DFT results

1. wurtzite MgSe, uniaxial strain ε = +0.75% along [11̄00]: r2SCAN meta-GGA (remark: without LO-TO splitting) top optical phonon 299 cm⁻¹